Computed values

(100) rutile VO2 surface in P4_2/mnm, tetragonal, 11.3 Å thick film / HSE06 / total magnetic moment per atom: 0.33 Bohr magnetons per atom
TiCo in P4/mmm / RPBE / total magnetic moment per atom: 0.44 Bohr magnetons per atom
CrHf2CN2 in P3m1, (11-20) surface, 7.9 Å film / PBEsol / total magnetic moment per atom: 0.21 Bohr magnetons per atom
PdCrSb2, (10-10) film, about 7 Å thick / PBE / total magnetic moment per atom: 0.76 Bohr magnetons per atom
(110) Pt2FeMo surface in P4/mmm, tetragonal, 5.7 Å thick film / PBEsol / total magnetic moment per atom: 0.75 Bohr magnetons per atom
Ni in Fm-3m, (110) surface, 3.7 Å film / PBEsol / total magnetic moment per atom: 0.75 Bohr magnetons per atom
NbVO4 in I4_1md, tetragonal / LAK / total magnetic moment per atom: 0.33 Bohr magnetons per atom
(110) CsCl-type FeCo surface, 8.0 Å thick film / PBEsol / total magnetic moment per atom: 2.26 Bohr magnetons per atom
MnP2SnSe6, nanosheet / PBE / total magnetic moment per atom: 0.50 Bohr magnetons per atom
MnYSi in P4/nmm, tetragonal / PBEsol / total magnetic moment per atom: 0.61 Bohr magnetons per atom
(110) CoIn surface in Pm-3m, cubic, 8.7 Å thick film / vdW-DF-cx / total magnetic moment per atom: 0.13 Bohr magnetons per atom
(110) NiFe2NO surface in I4mm, tetragonal, 7.9 Å thick film / LDA / total magnetic moment per atom: 1.41 Bohr magnetons per atom
CrAu4 in I4/m, (110) surface, 13.8 Å film / PBE / total magnetic moment per atom: 0.81 Bohr magnetons per atom
Mn2As, (100)-oriented film, ca. 7 Å thick, outermost manganese exchanged for copper / PW91 / total magnetic moment per atom: 1.32 Bohr magnetons per atom
Co2Rh in Immm, orthorhombic / PBE / total magnetic moment per atom: 1.43 Bohr magnetons per atom
(110) alpha-Fe surface, 9.8 Å thick film / PBEsol / total magnetic moment per atom: 2.26 Bohr magnetons per atom